Computed values

Compound; Symmetry; System; Functional; Remark; Result
Cu2Ga2SeS3; C2; Cr on Cu's site; DD-RSH-CAM; -; "charge-state transition level (+/0) referenced to the VBM 1.52 eV; charge-state transition level (+/0) under the CBM 1.00 eV"
LaAs2; Cc; O on As's site, site 4a at 0.2 0.38 0.1; DD-RSH-CAM; -; "charge-state transition level (+/-) referenced to the VBM 0.63 eV; charge-state transition level (+/-) under the CBM 0.24 eV"
SrCa2BiN; P4/mmm; N vacancy; DD-RSH-CAM; further charges may be stable; "charge-state transition level (2+/+) referenced to the VBM 0.45 eV; charge-state transition level (2+/+) under the CBM 0.38 eV; charge-state transition level (+/0) referenced to the VBM 0.83 eV; charge-state transition level (+/0) under the CBM 0.00 eV"
In₂GeSe; I4̄2d; Va(In) defect; hybrid DFT (HSE06); further charges may be stable; "charge-state transition level (+/-) referenced to the VBM 0.48 eV; charge-state transition level (+/-) under the CBM 0.01 eV"